Calculated properties

We ran ωB97M-V/SMD//B3LYP-D4 with no outer waters on [Zn(NH3)3(OH)]⁺ in aqueous solution (tetrahedral, S = 0) and found that its Wiberg bond order from Zn to ammonia is 0.17 and its Wiberg bond order from Zn to hydroxide is 0.23.